According to DFT-r2SCAN, an O vacancy near the interface of SiO2 on Si(001) (model 2) (1.4 Å into the Si from interface 1, total charge 0, reaction: Si-Si + HCl → Si-Cl + H-Si) (remark: one path at one site in one model; may include a change elsewhere in the stack; only H's modes are counted; not checked against measurements) has a vibrational zero-point term in the forward activation barrier for ¹H of -0.097 eV, a ΔZPE of the forward barrier for D of -0.069 eV, a change in reverse barrier height due to zero-point energy, H case of -0.107 eV, a ZPVE correction to the reverse reaction barrier with D of -0.075 eV, a zero-point vibrational energy (ZPVE) correction to the energy of reaction, with H of 0.010 eV and a zero-point vibrational energy (ZPVE) correction to the energy of reaction, deuterium case of 0.007 eV.
According to DFT-r2SCAN, a nearest-neighbor N_C–S_C pair in 4H-SiC (in its lowest form at each charge) (remark: the pair may not be bound; not checked against measurements) has a lowest of the three principal elastic dipole components, charge +2, Fermi level pinned to the VBM (positive = lattice dilation) of 5.3 eV, a second-largest principal value of the elastic dipole tensor P_ij at q = +2 with the Fermi level at the valence band edge (positive sign for expansion) of 13.5 eV and a largest principal value of the elastic dipole tensor in charge state +2 with the Fermi level at the VBM (positive for lattice expansion) of 15.4 eV.
According to r2SCAN+rVV10 on rescaled r2SCAN geometries, one sulfur atom captured by a single vacancy in Ti [No. 194] (vacancies in equilibrium, under 1 bar each of H2S and H2, if no compound forms) (remark: not checked against measurements; beyond the dilute limit, so only a formal value) has a log₁₀ solubility of S (S/host atomic ratio) at 100 °C of 14.9, a log₁₀ solubility of S (S/host atomic ratio) at 400 °C of 7.5 and a log₁₀ solubility of S (S/host atomic ratio) at 800 °C of 4.2.
According to rev-vdW-DF2 on r2SCAN+rVV10 geometries, the reaction Si-O + NH3 → Si-NH2 + H-O of one molecule with one Si-O bond in non-crystalline La₂Si₂O₇ (lowest found in a search over such bonds) (remark: the same calculation in r2SCAN+rVV10 missed its lab check on reaction energies; a learned potential made the glass; the search is unsure in glasses with a metal) has an overall reaction energy from the free gas molecule and guest-free glass to the product (negative if downhill) of -0.13 eV.
According to HSE06 on r2SCAN geometries, an O atom (bonded to 3 Ga at 1.83 to 1.91 Å) (the 2nd highest in coupling of 5 such) in amorphous Ga2O3 (defect-free, quenched sample 5) (remark: such values missed their lab check; a learned potential made the glass) has a ¹⁷O quadrupole coupling constant (C_Q) of 6.42 MHz.
At the DFT-HSE06 level, a nearest-neighbor Cl_O–Ta_Zr pair in monoclinic ZrO₂ [No. 14] (charge 0, spin 1, on the O site with 3 Zr at a mean 2.09 Å, about C1 symmetry, nucleus: O with 3 Zr at 2.14 to 2.29 Å and 1 Ta at 2.22 Å, 2.22 Å from the atom with the most spin) shows a ¹⁷O principal hyperfine coupling constant (smallest in magnitude) of 1.05 MHz, an intermediate-magnitude principal value of the ¹⁷O hyperfine tensor of -2.77 MHz, a ¹⁷O principal hyperfine coupling constant (largest in magnitude) of 4.94 MHz and a core-polarization contribution to the ¹⁷O isotropic hyperfine coupling constant of 1.16 MHz.
According to r2SCAN with a full core hole, an O atom (of a hydroxyl; neighbours Zn at 1.96 Å (which has 4 O), Zn at 2.00 Å (4 O), Zn at 2.21 Å (4 O); H at 0.979 Å; 0.98 Å from the defect) at interstitial H (charge +1; as a hydroxyl; nearest metals Zn at 2.4 Å, Zn at 2.4 Å, Zn at 2.6 Å, Ga at 2.8 Å and Zn at 2.8 Å) in non-crystalline In–Ga–Zn oxide with [In]:[Ga]:[Zn] = 1:3:6 (1 eV broadening, energy scale calibrated to ZnO's measured peak) (remark: not checked against measurements; a learned potential made the glass; includes a lasting rearrangement of the glass) has a height of the only peak in the O K-edge absorption cross-section of 1.45 Mb.
According to rev-vdW-DF2, a single Sn adatom on monolayer 1T-PtS2 (remark: the same calculation in r2SCAN+rVV10 missed its lab check on metal adatoms) has an adatom adsorption energy, E_ads = E(slab+atom) − E(slab) − E(atom) of -1.869 eV.
According to HSE06 + a hydrogenic model with r2SCAN's band mass, an Agᵢ center in molybdenite (MoS₂) [No. 194] (remark: a lower state may be missing; less sure for a partly filled d or f shell; this method missed its lab check) has a (+1/0) donor level above the valence band of 1.26 eV and a (+1/0) donor level below the conduction band of 0.09 eV.
At the r2SCAN with a full core hole level, an O atom (neighbours Ga at 1.82 Å (which has 4 O), Zn at 1.95 Å (4 O), Ga at 1.98 Å (5 O)) in non-crystalline In–Ga–Zn oxide with [In]:[Ga]:[Zn] = 3:2:1 (defect-free, quenched sample 6, 1 eV broadening, energy scale calibrated to ZnO's measured peak) (remark: such values missed their lab check; a learned potential made the glass) shows an oxygen K-edge photoabsorption onset (defined by σ reaching 0.25 Mb) of 532.33 eV, an absorption-weighted mean photon energy ⟨E⟩ at the O K edge from 528 to 548 eV of 538.54 eV, an O K-edge XANES peak energy (peak 1 of 3) of 535.3 eV, a position of the 2nd of 3 oxygen K-edge absorption peaks of 540.3 eV and an O K-edge absorption peak energy (3rd of 3 peaks) of 546.3 eV.
At the r2SCAN ΔSCF on r2SCAN+rVV10 geometries level, an O atom (bonded to H and O; donating an H bond to F) of intact adsorbed H2O2 on amorphous Al2O3 with 7.2 F per nm² (coverage 0.90 per nm²) (remark: not checked against measurements; one small patch, and a learned potential made the glass; the surface is metastable, as it has a lower form; a bond of the surface opens) shows an initial-state part of the O 1s BE shift, referenced to O bonded to H and O in gaseous H₂O₂ of 1.60 eV.
According to r2SCAN-D4/SMD//B3LYP-D4, aqueous Si–N bond cleavage in Si(NH₂)₂F-N(SiH₃)₂ (Si3N4 cluster model) by H2O with the assistance of H₃PO₄ (3 further explicit waters, etchant at 1 mol/L, associative path) (remark: this method missed its lab check; probably overstates the barrier, as another protonated group would leave first; counts from a minimum that may not be reached; ωB97M-V's Si-N barriers are far below those from measured etch rates) has an activation free energy at 25 °C (largest rise from the reactants or any earlier minimum, on or off the pathway) of 34.8 kJ/mol and a log10 k (Eyring, per bond, k in s⁻¹, 25 °C, 1 M etchant) of 6.7.
At the RPBE on r2SCAN geometries level, vacancy-assisted molybdenum migration in vanadium nitride V₂N [No. 162] (on V's site, paired with a vacancy of V, rich limits set by the pure elements or spontaneous vacancies, ignoring other compounds) (remark: the same calculation in r2SCAN missed its lab check; a lower path may be missing; diffusion in real samples may be far faster) shows an activation energy of diffusion with equilibrium vacancies, V-rich of 4.84 eV and an activation energy of diffusion with equilibrium vacancies, N-rich of 3.57 eV.
According to r2SCAN+rVV10//rev-vdW-DF2, Al(CH₃)I₂ adsorbed on Al/Cu-terminated η2-CuAl(001) (axes b < c < a) (remark: the same calculation in rev-vdW-DF2 missed its lab check on binding energies) has an adsorption free energy in the harmonic approximation at 200 °C and 10 Pa of -1.01 eV, an adsorption free energy in the harmonic approximation at 300 °C and 10 Pa of -0.73 eV and an adsorption free energy in the harmonic approximation at 400 °C and 10 Pa of -0.46 eV.
At the r2SCAN ΔSCF level, an O atom (of a hydroxyl; neighbours Ga at 1.91 Å (which has 4 O), Zn at 1.96 Å (3 O), Zn at 2.18 Å (5 O); H at 1.008 Å; 1.01 Å from the defect) at an O vacancy holding two H (charge +2; as one H on metal and a hydroxyl; the missing O was bonded to 1 Ga and 3 Zn; nearest metals Zn at 1.7 Å, Zn at 2.0 Å, Zn at 2.9 Å, Ga at 3.0 Å and Zn at 3.1 Å) in amorphous Ga-Zn oxide (Ga:Zn = 1:2) (remark: a learned potential made the glass; includes a lasting rearrangement of the glass; without the cell's charged background, about 0.2 eV higher per unit of positive charge) shows an O 1s binding energy relative to the average for oxygen in the defect-free film of 1.37 eV.
At the LAK on r2SCAN geometries level, a Zn atom (neighbours O at 1.83, 1.85 and 1.88 Å; nearest metal Zn at 2.79 Å; 2.27 Å from the defect) at an O vacancy (charge +2; the missing O was bonded to 2 In and 2 Zn; nearest metals Zn at 2.3 Å, Zn at 2.4 Å, In at 2.5 Å, In at 2.6 Å and Zn at 2.9 Å) in amorphous In-Zn oxide (In:Zn = 1:3) (remark: such values missed their lab check; a learned potential made the glass) shows a ⁶⁷Zn NQCC (C_Q) of 64.1 MHz and an asymmetry parameter η of the electric field gradient tensor of 0.17.
According to DFT-r2SCAN, an O atom (bonded to 3 In; 3.32 Å from the defect) at an O vacancy (charge 0; the missing O was bonded to 2 In and 2 Zn; nearest metals In at 1.8 Å, Zn at 1.8 Å, Zn at 2.5 Å, In at 2.7 Å and Zn at 3.1 Å) in a-InZnO (In:Zn = 1:2) (remark: such values missed their lab check; a learned potential made the glass; the sign means little, as η is near 1) has a ¹⁷O quadrupole coupling constant (C_Q) of 3.75 MHz and an asymmetry parameter η of the electric field gradient tensor of 0.91.
According to harmonic transition-state theory on rev-vdW-DF2, the reaction SiH₂Cl₂* → SiH₂Cl* + Cl* on Si-terminated TaSi₂(101̄2) precovered with 3.9 N(CH₃)₂ per nm² (1.53 nm² cell) (remark: this method missed its lab check on clean surfaces' barriers; the layer rearranges into a higher form than its reference, and a lower one may exist; further bonds break past the saddle) has a log10 of the reverse reaction rate per site in s⁻¹ at unit coverages and 300 °C of 2.4 and a log₁₀ of the reaction probability per gas-surface collision at 300 °C, without blocking by the layer of -8.1.
At the PBE0-D3(BJ)/SMD//B3LYP-D4 level, the aqueous cleavage of the Si-O bond of Si(OSiH₃)₃-OH (a cluster model of SiO₂) by water (helped by acetic acid) (3 further explicit waters, etchant at 1 mol/L, associative path) (remark: this method missed its lab check) shows a G(reactant complex) − G(separated reactants) at 25 °C of 8.7 kJ/mol, a free energy of the Si–O bond-forming transition state TS1 relative to the isolated reactants at 25 °C of 59.1 kJ/mol, a ΔG of the adduct intermediate with respect to the separate reactants at 25 °C of 54.4 kJ/mol, a Gibbs free energy of TS2 (Si–O bond cleavage with 2 H transfers) relative to the separated reactants at 25 °C of 66.0 kJ/mol and a ΔG of the product complex vs. separated reactants (25 °C) of 15.2 kJ/mol.
At the HSE06 on r2SCAN geometries level, an O atom (bonded to 1 In and 2 Ga at 1.85 to 2.26 Å) in a-InGaO (In:Ga = 3:1) (defect-free, quenched sample 7) (remark: such values missed their lab check; a learned potential made the glass) shows a ¹⁷O quadrupole coupling constant (C_Q) of 4.00 MHz.
At the PBEsol on r2SCAN geometries level, one impact of a neutral 50 eV Ar atom on bare Si(100), with buckled dimers (p(2×2)) (incident at 75° from the normal, on a line that passes 1.56 Å from Si at the top and 1.55 Å from Si 0.7 Å below the top, slab at 0 K) (remark: not checked against measurements; one trajectory, not a mean; too near zero to tell its sign) shows a ΔE from the pre-impact slab and free projectile to the relaxed slab and everything that left it, at rest of 0.08 eV.
According to PBEsol (partly with r2SCAN force constants) + T-matrix and Boltzmann transport, a Si_Al center in cubic AlSb (charge -1, Si relaxed off the site, like an interstitial beside a vacancy, no free-carrier scattering, 1e20 defects/cm³) (remark: the same calculation in r2SCAN missed its lab check on dopants that give free carriers; the defect's scattering is probably a little low; from a small supercell, whose images affect the defect strongly) has a κ_ph at T = 200 K of 18.4 W/m-K, a κ_ph at T = 400 K of 11.0 W/m-K and a κ_ph at T = 600 K of 8.08 W/m-K.
According to DFT-HSE06, a Ni_B center in c-BAs (net spin 2 μB at charge -1 and 1 μB at charge -2) (remark: the carrier changes its orbital on the way; such barriers missed their lab check, and real ones can be far lower) has an E_b (Marcus), electron capture, q = -1 of 0.01 eV.
At the PBE0-D3(BJ)//ωB97X-D3(BJ) level, the gas-phase protolysis Ir(acac)(cod) + HN(CH3)2 → Ir(N(CH3)2)(cod) + Hacac (Hacac: acetylacetone (enol), acac: acetylacetonate, cod: 1,5-cyclooctadiene) (remark: the same calculation in ωB97M-V missed its lab check on transition metals' reaction enthalpies) shows a 298 K reaction enthalpy of 152.6 kJ/mol.